Computed values

Formula, Space group, Case, Theory, Remark, CBM effective mass [m0]
MoSSe, P-6m2, -, LDA, doubtful, 0.63
lead metagermanate, R32, -, PBE+D3(BJ), -, 0.58
Na3AuO, Pm-3m, -, LDA (VWN), -, 0.23
Ba2CaO9Ti3, Amm2, (001) plane strained biaxially by +0.75%, PBEsol, -, 0.80
CSi5N8, I-4, -0.5% uniaxial strain along [001], PBEsol, -, 0.55
Mg3CdZn2Se6, P3m1, -, r2SCAN+D4, -, 0.16
AsB3O6, C2, +2% uniaxial strain along [001], PBEsol, -, 1.44
ordered Ge1.5Si1.5N4, Pm, (100) plane strained biaxially by +2.4%, PBE+D3, -, 0.34